Calculated properties

At the r2SCAN meta-GGA level, rhombohedral ZnAl<sub>4</sub> (R-3m) shows a mean energy for a set of vacant lattice sites of 0.73 eV.
According to r2SCAN+rVV10, tetragonal NaBi (P4/mmm) has a mean energy for a set of vacant lattice sites of 0.64 eV.
At the r2SCAN meta-GGA level, orthorhombic Ca<sub>3</sub>Al<sub>2</sub>Si<sub>2</sub> (Immm) shows a mean energy for a set of vacant lattice sites of 1.74 eV.
At the r2SCAN meta-GGA level, LaCoGe (P4/nmm) shows a mean energy for a set of vacant lattice sites of 1.52 eV.